Computed values

[HSE06] Ba6CaMg [I4/mmm], (100) surface, 15.9 Å film: D(E) averaged from about 0.2 eV below to about 0.2 eV above E_F = 1.225 states/eV per atom
[PBEsol] intermetallic Sc4Pt2CuZn, (11-20)-oriented film, ≈9-Å-thick layer, film plane {110} in the underlying cubic frame, outermost Cu exchanged for Au: D(E) averaged from about 0.2 eV below to about 0.2 eV above E_F = 0.817 states/eV per atom
[HSE06] intermetallic SrMg2Au (110) surface [#63], 8.2 Å thick film (remark: doubtful): D(E) averaged from about 0.2 eV below to about 0.2 eV above E_F = 0.683 states/eV per atom
[optB88-vdW] intermetallic TaPt2, (001)-oriented film, t_film ≈ 8 Å, surface ∥ parent {11-20}_hex: D(E) averaged from about 0.2 eV below to about 0.2 eV above E_F = 0.522 states/eV per atom
[GAM] V8Co [I4/mmm], (110) surface, 18.5 Å film: D(E) averaged from about 0.2 eV below to about 0.2 eV above E_F = 1.249 states/eV per atom
[r2SCAN] intermetallic Ag6Al (0001) surface [#148], 4.7 Å thick film (remark: doubtful): D(E) averaged from about 0.2 eV below to about 0.2 eV above E_F = 0.304 states/eV per atom
[HSE06+D3(BJ)] Sb3Se4 [#166]: D(E) averaged from about 0.2 eV below to about 0.2 eV above E_F = 0.369 states/eV per atom
[r2SCAN] intermetallic GdSn2 [#63]: D(E) averaged from about 0.2 eV below to about 0.2 eV above E_F = 0.448 states/eV per atom, spin polarization P close to the Fermi level = -9.44 %, maximum spin magnetic moment on a single atom = 6.847 μB
[MVS] TiNiZnIn [F-43m]: D(E) averaged from about 0.2 eV below to about 0.2 eV above E_F = 0.528 states/eV per atom, average v_F = 3.870 10⁵ m/s
[PBEsol] Eu2O2S (11-20) surface [#164], 5.8 Å thick film: D(E) averaged from about 0.2 eV below to about 0.2 eV above E_F = 1.779 states/eV per atom, spin polarization P close to the Fermi level = 100 %
[r2SCAN+SOC] intermetallic CuIn (100) surface [#87], 14.1 Å thick film: D(E) averaged from about 0.2 eV below to about 0.2 eV above E_F = 0.375 states/eV per atom
[r2SCAN+rVV10] Ba2NiZn [R3m], (11-20) surface, 8.7 Å film: D(E) averaged from about 0.2 eV below to about 0.2 eV above E_F = 0.748 states/eV per atom
[HSE12s+SOC] titanium rhodium silicide (TiRh2Si) [#139], (100) slab, 7.8 Å thick film: D(E) averaged from about 0.2 eV below to about 0.2 eV above E_F = 0.431 states/eV per atom
[rev-vdW-DF2] tantalum tungsten germanide (Ta2WGe6) [#21], (001) slab, 20.1 Å thick film: D(E) averaged from about 0.2 eV below to about 0.2 eV above E_F = 0.486 states/eV per atom
[r2SCAN] intermetallic Ca2Zn3 (100) surface [#71], 8.8 Å thick film: D(E) averaged from about 0.2 eV below to about 0.2 eV above E_F = 0.620 states/eV per atom
[r2SCAN] titanium nickel silicide (Ti2Ni3Si4) [#164], (11-20) slab, 3.8 Å thick film: D(E) averaged from about 0.2 eV below to about 0.2 eV above E_F = 0.721 states/eV per atom
[PBEsol+SOC] intermetallic Fe5Co3 (100) surface [#139], 4.0 Å thick film: D(E) averaged from about 0.2 eV below to about 0.2 eV above E_F = 0.874 states/eV per atom, maximum spin magnetic moment on a single atom = 2.792 μB, magnitude of the largest atomic orbital magnetic moment = 0.093 μB
[r2SCAN] intermetallic Ni6Ga8Al (10-11) surface [#148], 11.1 Å thick film: D(E) averaged from about 0.2 eV below to about 0.2 eV above E_F = 0.408 states/eV per atom
[r2SCAN+rVV10] Hf3TaNi2 [Fmm2], (110) surface, 4.4 Å film: D(E) averaged from about 0.2 eV below to about 0.2 eV above E_F = 1.276 states/eV per atom
[r2SCAN] Mn5FeCo4 [P4/mmm], (110) surface, 7.9 Å film: D(E) averaged from about 0.2 eV below to about 0.2 eV above E_F = 0.646 states/eV per atom, spin polarization P close to the Fermi level = 21.69 %, maximum spin magnetic moment on a single atom = 3.737 μB
[HSE06] Sr2PdCuAs4 [Amm2] (remark: doubtful): D(E) averaged from about 0.2 eV below to about 0.2 eV above E_F = 0.337 states/eV per atom
[LDA] calcium indium oxide (Ca3InO) [#194]: D(E) averaged from about 0.2 eV below to about 0.2 eV above E_F = 0.767 states/eV per atom
[PBEsol] yttrium zirconium arsenide (YZrAs) [#129], (100) slab, 10.2 Å thick film: D(E) averaged from about 0.2 eV below to about 0.2 eV above E_F = 1.094 states/eV per atom
[PBEsol+SOC] intermetallic FePd2Cu [#139]: D(E) averaged from about 0.2 eV below to about 0.2 eV above E_F = 0.490 states/eV per atom, maximum spin magnetic moment on a single atom = 3.141 μB, magnitude of the largest atomic orbital magnetic moment = 0.068 μB
[r2SCAN] intermetallic ScZrInGa (110) surface [#99], 8.7 Å thick film: D(E) averaged from about 0.2 eV below to about 0.2 eV above E_F = 0.861 states/eV per atom
[r2SCAN] intermetallic TiZn (101) surface [#123], 13.5 Å thick film: D(E) averaged from about 0.2 eV below to about 0.2 eV above E_F = 1.131 states/eV per atom
[HISS] V4N3 [I4/mmm], (100) surface, 10.1 Å film: D(E) averaged from about 0.2 eV below to about 0.2 eV above E_F = 0.313 states/eV per atom
[r2SCAN] AuSn4 [I41/a], (110) surface, 4.4 Å film (remark: doubtful): D(E) averaged from about 0.2 eV below to about 0.2 eV above E_F = 0.277 states/eV per atom
[PBEsol] hafnium telluride (HfTe) [#187]: D(E) averaged from about 0.2 eV below to about 0.2 eV above E_F = 0.124 states/eV per atom
[HSE06] hafnium nickel germanide (HfNi3Ge2) [#194], (10-10) slab, 10.5 Å thick film: D(E) averaged from about 0.2 eV below to about 0.2 eV above E_F = 0.383 states/eV per atom
[HSE06] palladium (0001) surface [#166], 4.5 Å thick film: D(E) averaged from about 0.2 eV below to about 0.2 eV above E_F = 1.346 states/eV per atom
[HSE06] Zr4NS, (110)-oriented film, thickness ≈ 8 Å, indexed as {100} in the underlying tetragonal cell, Te substituted for the outermost S: D(E) averaged from about 0.2 eV below to about 0.2 eV above E_F = 0.508 states/eV per atom